Simulation summary

Q: What does rev-vdW-DF2 give for the reaction Ir(hfac)(CO)2* → Ir(CO)2* + hfac* on Ir(211) precovered with 2.2 B per nm² (1.82 nm² cell, hfac: hexafluoroacetylacetonate) (remark: DFT didn't follow the whole path)?
A: The breaking Ir-O bond distance at the TS is 3.45 Å, the imaginary frequency of the transition state (magnitude, rigid slab) is 50 cm-1, the net Bader charge on the adsorbate in the activated complex is -0.82 e and the ZPE(TS) − ZPE(reactant state) is -0.07 eV.